Computed values

r²SCAN+D3(BJ) gives SrN3Cl (space group P21/m, #11) a heat of formation of -1.09 eV/atom.

DFT (LDA) gives ZnZr2Sn (space group I4/mmm, #139) a heat of formation of -0.46 eV/atom.

optB86b-vdW predicts that Be2Cd3STe4 (space group Imm2, #44) (remark: doubtful: it includes the strain energy of another functional's geometry) has a heat of formation of -0.44 eV/atom.

DFT (r2SCAN) predicts that Hf3TaN3 (space group R3m, #160) has a heat of formation of -1.39 eV/atom.

DFT (r2SCAN) gives CdBe3S2Te2 (space group Pm, #6) a heat of formation of -0.70 eV/atom.

DFT (LDA) predicts that YPt5Te (space group P4/mmm, #123) has a heat of formation of -0.61 eV/atom.

TPSS gives Sc3N2S (space group Immm) (remark: doubtful: it includes the strain energy of another functional's geometry) a heat of formation of -1.90 eV/atom.

DFT (r2SCAN) gives Hf2ZrTe3H6 (space group Cm) a heat of formation of -0.62 eV/atom.

BEEF-vdW predicts that BaCa3MgTe5 (space group Cm, #8) has a heat of formation of -1.50 eV/atom.

hybrid DFT (HSE06) predicts that YSbO3 (space group R3m) has a heat of formation of -2.53 eV/atom.

optB88-vdW gives Al5N2AsSb2 (space group R3m, #160) (remark: doubtful: it includes the strain energy of another functional's geometry) a heat of formation of -0.41 eV/atom.

MACE-MPA-0 (machine-learned potential) gives Cr8NiPd (space group Cmmm, #65) a heat of formation of 0.10 eV/atom.

DFT (r2SCAN) gives Sr2SeH2 (space group P-3m1, #164) a heat of formation of -1.31 eV/atom.

DFT (PBEsol) predicts that Ca2Pd2Ru2SiGe3 (space group C2) has a heat of formation of -0.69 eV/atom.

BEEF-vdW predicts that Ba2CdAl2O6 (space group C2/m, #12) has a heat of formation of -2.45 eV/atom.

optB86b-vdW predicts that Li2TlCl3 (space group Immm) has a heat of formation of -1.71 eV/atom.

DFT (r2SCAN) predicts that RbIn2 (space group Imma, #74) has a heat of formation of -0.23 eV/atom.

hybrid DFT (HSE06) gives CsKAgSb (space group P21/m, #11) a heat of formation of -0.46 eV/atom.

rVV10 predicts that Hf3S4Se2 (space group P3m1) has a heat of formation of -1.56 eV/atom.

DFT (LDA) predicts that MgMoN2 (space group P63mc, #186) (remark: doubtful: it includes the strain energy of another functional's geometry) has a heat of formation of -0.95 eV/atom.

hybrid DFT (HSE06) gives PbSiC (space group Cm, #8) a heat of formation of 0.68 eV/atom.

PET-OMAD-S (machine-learned potential) predicts that BaCu2P2 (space group I4/mmm) has a heat of formation of -0.57 eV/atom.

DFT (PBEsol) gives Na2HfBr6 (space group C2/m, #12) a heat of formation of -1.61 eV/atom.

hybrid DFT (HSE06) predicts that Ti2AlN MAX phase (remark: doubtful: it includes the strain energy of another functional's geometry) has a heat of formation of -1.27 eV/atom.